1. InB5N6 [P-6m2]: optB88-vdW (remark: doubtful) density of electronic states g(E) within roughly 0.4 eV on either side of the Fermi level 0.069 states/eV per atom
2. ReMoO<sub>6</sub> [P4/mmm], under uniaxial strain of +1% in the [100] direction: r²SCAN cell volume per atom 13.5 Å^3/atom